Calculated properties

| Crystal | Space group | Theory | Calculated band gap [eV] |
|---|---|---|---|
| PbHgTe2 | Pnma | r2SCAN+rVV10 | 0.98 |